When Rb₃SeF₇ (space group #127) is calculated with r2SCAN, the hole mass (in the ab plane) is 20 m_e and the hole mass (along c) is 8.9 m_e.
When NpCoC₂ (space group #38) is calculated with r2SCAN, the nearest neighbours (C–C) is 1.39 Å, the nearest neighbours (Co–C) is 1.95 Å and the nearest neighbours (Np–C) is 2.67 Å.
When K₂NaAlSb₂ (space group #72) is calculated with r2SCAN+rVV10, the mean Bader charge (K) is 0.76 e, the mean Bader charge (Na) is 0.78 e, the mean Bader charge (Al) is 1.60 e and the mean Bader charge (Sb) is -1.95 e.
We ran r2SCAN on Cu₄Mg₂V₆O₂₁ (space group #1) and found that its formation energy is -2.2 eV/atom.
We ran r2SCAN on LuPtGa (space group #62) and found that its states at the Fermi level per eV per atom of its element (Lu 5d) is 0.50, its states at the Fermi level per eV per atom of its element (Lu 4f) is 0.003, its states at the Fermi level per eV per atom of its element (Pt 5d) is 0.20, its states at the Fermi level per eV per atom of its element (Ga 4s) is 0.041 and its states at the Fermi level per eV per atom of its element (Ga 4p) is 0.46.
We ran r2SCAN on SrPd₆Si₆ (space group #72) and found that its absorption of a small sphere in water (400 to 700 nm) is 16 μm²/μm³ and its absorption of a small sphere in water (700 to 1350 nm) is 5.0 μm²/μm³.
We ran r2SCAN on orthorhombic AgAlO₂ and found that its gap slope with pressure is 8.4 meV/GPa, its calculated gap slope with log volume is -1.00 eV, its calculated least direct gap slope with log volume is -1.19 eV and its hydrostatic bulk modulus is 119 GPa.
We ran r2SCAN+U on K₃ZnMn₂F₉ (space group #164) and found that its mean Bader basin volume (K) is 18.6 Å³, its mean Bader basin volume (Zn) is 8.3 Å³, its mean Bader basin volume (Mn) is 9.5 Å³ and its mean Bader basin volume (F) is 14.5 Å³.
When SrY₃Co (space group #221) is calculated with r2SCAN, the largest spin moment within a sphere is 0.87 μB.
When HoVO4 (space group I41/amd) is calculated with r2SCAN, the quadrupole coupling size (O) is 1.20 MHz and the highest NQR line (O) is 0.330 MHz.
When Fe7Ni (space group Im-3m) is calculated with r2SCAN, the elastic constant (C11) is 282 GPa, the elastic constant (C12) is 148 GPa and the elastic constant (C44) is 111 GPa.
When TiRhIrAl (space group F-43m) is calculated with r2SCAN, the site moments (Ti) is 0.14 μB, the site moments (Rh) is 0.46 μB and the site moments (Ir) is 0.21 μB.